DFT results

Compound; Space group; Case; Functional; Mean density of states in a window of roughly ±0.2 eV centred on E_F [states/eV per atom]
La3Pt2NiSn3; P-62m; (10-10) surface, 6.6 Å film; r2SCAN+rVV10; 0.744
rhombohedral intermetallic CoAuSn4; R-3m, #166; -; N12; 0.453